DFT results

| Compound | Symmetry | Case | Method | Result |
|---|---|---|---|---|
| Al4NbGa3 | I4/mmm | - | PET-OMat-S (machine-learned potential) | wavenumber of the lowest-lying optical phonon at the Brillouin zone centre (negative if imaginary) -95.43 cm⁻¹ |
| tetragonal Ni9Pt2Co | P4/mmm, tetragonal | under uniaxial strain of +1.6% in the [100] direction, other dimensions fixed | GGA-PBEsol | net spin moment 0.68 Bohr magnetons per atom |
| Mn2Ga2Si | P-3m1 | -1% biaxial strain in the (0001) plane | MGGAC | computed electronic band gap 0.00 eV |
| SrTa2O6 | C2/m | - | BEEF-vdW | electron band mass 1.22 m0 |